Simulation summary

Within ωB97X-D3(BJ), the transition state of the gas-phase oxidative addition Rh(acac) + H2S → RhH(acac)(SH) (triplet path; acac: acetylacetonate) is found to have a distance between the S and H atoms of the bond being broken of 1.74 Å, an order of the breaking sulfur-hydrogen bond from Mayer analysis of 0.42, a length of the developing rhodium–sulfur bond of 2.23 Å, a Mayer bond order of the incipient Rh···S bond of 0.97, a length of the developing rhodium–hydrogen bond of 1.61 Å and a Mayer bond order of the incipient Rh···H bond of 0.61.